Calculated properties

* 4H-SiC, Mg_Si-Si_C, 4H polytype, charge 0, C3v symmetry: HSE06 at r2SCAN's lattice mean distance from Mg to 3 C neighbours (for the defect's Mg) 2.018 Å